First-principles data

rev-vdW-DF2 run on reaction Al(N(CH3)2)(iPr-amd)* → Al(N(CH3)2)* + iPr-amd* on Al-terminated Ni2Al3(10-11), iPr-amd: N,N'-diisopropylacetamidinate (remark: a much lower path may exist; DFT didn't follow the whole path) finished: Al-N distance in the transition state (breaking bond) = 2.30 Å, magnitude of the transition state's imaginary frequency (rigid slab) = 73 cm-1, net Bader charge on the adsorbate in the transition state = -1.53 e, zero-point correction to the forward barrier = 0.03 eV